Calculated properties

rhombohedral GeSb₂S₂Te₂ [R3m]
functional: r²SCAN+rVV10
remark: doubtful: the k-points may have missed a band edge, or a crossing of bands
average electron effective mass: 0.15 m_e